Calculated properties

AlSiO3, (10-10) film, about 8 Å thick (on the ordered crystal's own axes), with Te for the outermost O; mBEEF; electron affinity χ: 3.0 eV
rhombohedral Al7P2AsSb4 (R3m, no. 160); r²SCANh; calculated largest eigenvalue gap in the neighborhood of the Fermi level: 1.240 eV; calculated electronic gap between occupied and empty levels: 1.240 eV
Cd5S3Se2 (Immm), neutral Se vacancy, 30-atom cell, from the pure elements; PET-OMat-S+D3(BJ) (machine-learned potential); formation energy: 2.2 eV
Cu2GeS2Se (Imm2); vdW-DF2; electronic density of states near the Fermi level (within about 0.4 eV): 0.113 states/eV per atom
orthorhombic Sc3ZrN4 (Cmmm, no. 65), neutral nitrogen vacancy (next to 4 Sc and 2 Zr), cell size N_atoms = 32; BEEF-vdW; electronic density of states near the Fermi level (within about 0.4 eV): 0.207 states/eV per atom
RaCo2F6 (P-31m), neutral Co vacancy, 27-atom cell, from the pure elements; GGA-PBEsol; formation energy: 0.2 eV
trigonal ScCu8Sn3 (P3m1, no. 156), neutral copper on the tin site (next to 12 Cu, 1 Sc and 3 Sn), cell size N_atoms = 36; r2SCAN meta-GGA; mean outward relaxation of the nearest neighbours around the defect: -0.074 Å; maximum atomic displacement in the host lattice: 0.359 Å
CoTeI (C2/m), sheet, 3 layers; TM; electron affinity χ: 4.3 eV
CaPt7Sb2P2 (I4/mmm), neutral Sb vacancy, 24-atom cell; HSE06 hybrid DFT (remark: doubtful: the average over energy may be far from the value at the Fermi level itself, and can even change the other way); electronic density of states near the Fermi level (within about 0.4 eV): 0.299 states/eV per atom
triclinic KNa2YBr3Cl3 (P1, no. 1); DFT-LDA (remark: doubtful: it includes the strain energy of another functional's geometry); mixing enthalpy with respect to R3 KNa2YCl6 and R3 KNa2YBr6: 2.378 meV/atom
ZrRuRhGa (F-43m), (110) surface, 11.0 Å film; GGA-PBEsol; surface energy σ: 2.2 J m-2
tetragonal ordered La2Hf0.5Zr0.5RuAs2O2 (I-42m, no. 121); r2SCAN meta-GGA; enthalpy of formation: -2.2 eV/atom